First-principles data

Formula; Space group; System; Method; Sn Mössbauer isomer shift with respect to CaSnO3 or SnO2 [mm/s]; Quadrupole splitting (QS) at the Sn site [mm/s]; Electric field gradient Vzz at Sn [×10²¹ V/m²]; (Vxx − Vyy)/Vzz at the Sn site
Be2SnSiAs4; I-4; 119Sn Mössbauer spectrum; r2SCAN; 1.78; 0.04; -0.54; 0.00